Sc3P(010) slab (space group Pnma), 12.4 Å slab by SCAN+rVV10 → WF 3.31 eV
CaIrInGa2Al (space group Pmma) by SevenNet-l3i5 (machine-learned potential) → E_f -0.50 eV per atom
ScV2Ga4 (space group I4/mmm) by PET-OMAD-S (machine-learned potential) → V/N 15.1 Å³ per atom
Na2BeGeSe4 (space group I-4), Bi substituting for Ge, 1 in 4 by HSE (remark: doubtful: it includes the strain energy of another functional's geometry) → energy of substitution 1.45 eV
V5B2P (space group I4/mcm), neutral interstitial hydrogen atom, simulation box of 32 atoms by MGGAC → average DOS within approximately ±0.4 eV of the Fermi level 0.351 states/eV per atom
magnesium cyanamide (space group Pnma) by HSE → cell length a 10.84 angstrom, unit cell dimension b 3.270 angstrom, unit-cell edge length c 4.793 angstrom, calculated density 2.516 g/cm3, ⟨d_NN⟩ 1.460 angstrom, minimum interatomic distance 1.217 angstrom
In5S7 (space group C2/m) by HISS → average DOS within approximately ±0.4 eV of the Fermi level 0.102 states/eV per atom
Zr3Ti2NbSn2Pb (space group Amm2) by PET-OMat-S (machine-learned potential) → E_f -0.28 eV per atom
LaScHfPt2 (space group I-4m2) by GGA-PBEsol → average DOS within approximately ±0.4 eV of the Fermi level 0.824 states/eV per atom, VRH shear modulus G 29.53 GPa, E_Hill 81.75 GPa, C11 177.9 GPa, C12 77.37 GPa, C13 97.55 GPa
PtSnTa2Se8 (space group P3m1), neutral vacant tantalum site (site 2 of 2), simulation box of 36 atoms by r²SCAN → average DOS within approximately ±0.4 eV of the Fermi level 0.314 states/eV per atom
Y4Rh3Pd (space group P4/mmm), substitutional iridium on the rhodium site (site 3 of 3), site fraction 1/12 by HSE → average DOS within approximately ±0.4 eV of the Fermi level 0.426 states/eV per atom
CaIn3Bi2 (space group C2/c) by HSE → average DOS within approximately ±0.4 eV of the Fermi level 0.332 states/eV per atom
Cu3Nb2O8(010) slab (space group P-1), 4.8 Å slab by r²SCAN (remark: not the ground state) → highest spin magnetic moment among all atomic sites 0.671 Bohr magnetons
ordered Zr0.5Ti0.5Te2 (space group P2/m), neutral vacant tellurium site (next to 2 Ti and 1 Zr), simulation box of 24 atoms by HSE06+D3(BJ) → average DOS within approximately ±0.4 eV of the Fermi level 0.322 states/eV per atom
FeNiTe (space group P-3m1), sheet, 1 layer by HSE06+D3(BJ) → average DOS within approximately ±0.2 eV of the Fermi level 0.317 states/eV per atom, spin polarization ratio near the Fermi energy -28.88 %, highest spin magnetic moment among all atomic sites 3.171 Bohr magnetons
CrMoRu6Al4 (space group Amm2) by r²SCAN → average DOS within approximately ±0.4 eV of the Fermi level 0.447 states/eV per atom, spin polarization ratio near the Fermi energy 25.29 %, highest spin magnetic moment among all atomic sites 2.364 Bohr magnetons, alloy formation enthalpy from the Cmmm parent compounds CrRu3Al2 and MoRu3Al2 -23.44 meV/atom